Ta2TiSiC4 (P3m1) by r²SCAN -> average DOS within approximately ±0.2 eV of the Fermi level 0.424 states/eV per atom
Lu2Ge2O7 (C2/m), neutral Lu vacancy, 33-atom cell, from the pure elements by HSE06 (remark: doubtful: it includes the strain energy of another functional's geometry) -> E$_{f}$ 16.53 eV
Au2Cu3 (P4/m), Ag substituting for Au, 1 in 12 by HISS -> average DOS within approximately ±0.4 eV of the Fermi level 0.210 states/eV per atom
Sb2STe2 (R-3m), Ge substituting for Sb, 1 in 14 by r²SCAN+D3(BJ) -> cell length a 4.127 Å, c-axis lattice parameter 29.95 Å, average distance from the dopant site to its 6 nearest neighbors 2.929 Å, volume change per atom -1.106 %
In$_{3}$Ga$_{3}$PAs$_{5}$ (Cm), substitutional Ge on the Ga site (Ge$_{\mathrm{Ga}}$) (site 2 of 3), dopant: Ge, 16.7% by SOGGA11 -> theoretical energy separation between the highest filled and lowest empty states 0.000 eV
AgZnGa (P3m1), (11-20) surface, 8.8 Å film by HSE06 (remark: doubtful: it includes the strain energy of another functional's geometry) -> E$_{surf}$ 0.74 J/m²
Sc$_{4}$ZrAg$_{5}$ (P4/mmm), (110) facet, 9.5 Å slab by r²SCAN+D3(BJ)-ATM -> E$_{surf}$ 1.42 J/m²
In$_{2}$AlAs$_{3}$ (C2) by HSE06 -> theoretical max. energy gap near E$_{F}$ 1.143 eV, theoretical energy separation between the highest filled and lowest empty states 1.143 eV
chalcopyrite CdGeP$_{2}$ (I-42d), substitutional Sn on the P site (Sn$_{\mathrm{P}}$), substituted fraction x = 1/16 by GAM (remark: doubtful) -> total spin magnetic moment of the cell 0.108 Bohr magnetons, maximum site-projected spin moment 0.029 Bohr magnetons
Ba$_{2}$Ga$_{4}$PSe$_{7}$ (P2), widely separated impurity pair by r²SCAN+D3(BJ)-ATM -> total spin magnetic moment of the cell 2 Bohr magnetons, maximum site-projected spin moment 0.454 Bohr magnetons
HfSSe (P1), substitutional Sb on the Se site (Sb$_{\mathrm{Se}}$) (site 1 of 5), substituted fraction x = 1/10 by PET-OMat-S+D3(BJ) (machine-learned potential) -> substitutional energy 2.62 eV
CoPd$_{3}$ (P4/mmm), substitutional Ag on the Pd site (Ag$_{\mathrm{Pd}}$) (next to 12 Pd), substituted fraction x = 1/24 by PBEsol (remark: doubtful) -> total spin magnetic moment of the cell 23.12 Bohr magnetons